First-principles data

ZrSnSe<sub>4</sub> [P2/m, monoclinic], ultrathin sheet, 2-layer by optB88-vdW -> cleavage energy 0.37 J/m²